Calculated properties

With MACE-MPA-0 (machine-learned potential), we obtain for VCu₇Ru in Imm2, orthorhombic a bulk modulus of 144 GPa.
With DFT (LDA), we obtain for the (100) surface of K2CdSnS4 in I-4 (7.2 Å film) an E_vac − E_CBM of 3.7 eV.